Simulation summary

compound; system; functional; remark; C 1s XPS peak position on a Fermi-referenced binding-energy scale calibrated with one measured line [eV]
Mo(110)-(2×1)-O (θ = 1/2, 3-fold hollow sites); "C atom (bonded to 3 H and Al; one of 2 alike) of intact adsorbed AlMe3, coverage 0.89 per nm²"; PBEsol ΔSCF on r2SCAN+rVV10 geometries; "its lab check passed, but had no case like this; at best metastable, as a reacted form is lower"; 283.11